Calculations on Mo$_3$Rh [Pm-3n] (on the lattice of Nb3Rh) with r2SCAN+SOC yield a calculated bandgap of 0.00 eV. In the lab, YSi2 (phase not stated) shows a band gap of 0 eV (metallic, no gap). Calculations on yttrium disilicide [P6/mmm] with PBEsol+SOC yield a calculated bandgap of 0.00 eV. Calculations on HfTi$_3$Si$_2$C$_6$ [P3m1] (+1.5% biaxial strain in the (0001) plane) with DD-PBE0 yield a calculated bandgap of 1.30 eV. With LAK, we obtain for Hf$_3$TiC$_2$N$_2$ [Cmmm] a calculated bandgap of 0.00 eV. Calculations on Ca4GeSe5 [I4] with v2-sregTM yield a calculated bandgap of 2.07 eV. Calculations on Sr3Ag2Mg2P4 [P-3m1] (+2% biaxial strain in the (10-10) plane) with PBEsol (remark: doubtful: the gap is so narrow that the bands may be crossed or inverted) yield a calculated bandgap of 0.05 eV. Calculations on NaBeSb [P-6m2] with LDA (remark: doubtful: the gap is so narrow that the bands may be crossed or inverted) yield a calculated bandgap of 0.04 eV. With PBEsol, we obtain for MgZnSe$_2$ [Pmn2$_1$] (on the lattice of MgCdSe2) a calculated bandgap of 0.92 eV.